- bare Rh(111) substrate, ordered monolayer of the amine C12H27N (R-NH2 → RNH2*, R = dodecyl), 5.36 molecules/nm², 1 per cell: rev-vdW-DF2 (remark: this kind of calculation missed its lab check) z_max(molecules) − z_max(uncoated surface), excluding H atoms 17.3 Å
- clean β-Ga₂O₃ (010) surface, ordered monolayer of the amine C6H7N (R-NH2 → RNH2*, R = phenyl), 4.37 molecules/nm², 3 per cell: rev-vdW-DF2 (remark: this kind of calculation missed its lab check) z_max(molecules) − z_max(uncoated surface), excluding H atoms 5.3 Å
- bare Al(111) substrate, ordered monolayer of the thiol C6H6S (R-SH → RS* + ½ H2, R = phenyl), 3.63 molecules/nm², 1 per cell: rev-vdW-DF2 (remark: this kind of calculation missed its lab check) z_max(molecules) − z_max(uncoated surface), excluding H atoms 5.4 Å
- clean Ta-terminated θ-TaN(0001), ordered monolayer of the carboxylic acid C9H18O2 (R-COOH → RCOO* + ½ H2, R = octyl), 5.38 molecules/nm², 2 per cell: rev-vdW-DF2 (remark: this kind of calculation missed its lab check; a carboxylate has bent over, and binds through its carbon too) z_max(molecules) − z_max(uncoated surface), excluding H atoms 11.2 Å
- uncoated rutile-phase TiO₂(110), ordered monolayer of the sulfonic acid C6H6O3S (R-SO3H → RSO3* + H*, R = phenyl, H* on a surface anion), 3.49 molecules/nm², 2 per cell: rev-vdW-DF2 (remark: this kind of calculation missed its lab check; sensitive to the slab's thickness) z_max(molecules) − z_max(uncoated surface), excluding H atoms 5.3 Å
- bare Ru(0001), ordered monolayer of the carboxylic acid C7H5F9O2 (R-COOH → RCOO* + ½ H2, R = 1H,1H,2H,2H-perfluorohexyl), 2.27 molecules per nm², 1 per cell: rev-vdW-DF2 (remark: this kind of calculation missed its lab check) z_max(molecules) − z_max(uncoated surface), excluding H atoms 8.5 Å
- uncoated TiC(100) substrate, ordered monolayer of the carboxylic acid C7H6O2 (R-COOH → RCOO* + ½ H2, R = phenyl), 4.29 molecules/nm², 2 per cell: rev-vdW-DF2 (remark: this kind of calculation missed its lab check) z_max(molecules) − z_max(uncoated surface), excluding H atoms 6.9 Å
- bare m-WO₃(001) surface, ordered monolayer of the carboxylic acid C7HF5O2 (R-COOH → RCOO* + H*, R = pentafluorophenyl, H* on a surface anion), 1.84 molecules/nm², 1 per cell: rev-vdW-DF2 (remark: this kind of calculation missed its lab check; protons moved, so the layer isn't quite the equation's product) z_max(molecules) − z_max(uncoated surface), excluding H atoms 4.4 Å
- bare Ta(110) substrate, ordered monolayer of the carboxylic acid C12H22O2 (R-COOH → RCOO* + ½ H2, R = undec-10-enyl), 5.21 molecules/nm², 2 per cell: rev-vdW-DF2 (remark: this kind of calculation missed its lab check; a carboxylate has bent over, and binds through its carbon too) z_max(molecules) − z_max(uncoated surface), excluding H atoms 14.1 Å
- uncoated AlN(101̄0) substrate, ordered monolayer of C6H6O (R-OH → RO* + H*, R = phenyl, H* on a surface anion), 3.24 molecules/nm², 1 per cell: rev-vdW-DF2 (remark: this kind of calculation missed its lab check) z_max(molecules) − z_max(uncoated surface), excluding H atoms 3.9 Å